Calculated properties

Crystal  Case  Theory  Remark  Binding energy (positive if bound) relative to interstitial H 4.1 Å into the amorphous Al₂O₃, Fermi level at mid-gap of amorphous InGa₃Zn₂O₈ [eV]
V_O with added H near the a-Al₂O₃/a-InGa₃Zn₂O₈ interface  2.0 Å into the amorphous Al2O3 from interface 1  HSE06  one site in one model; includes a wider rearrangement of the stack; an unsure charge correction; a lower structure may be missing; the passivant doesn't stay bonded at the defect; binding against interstitial H probably comes from the glass's unlike sites, not an attraction; not checked against measurements  1.12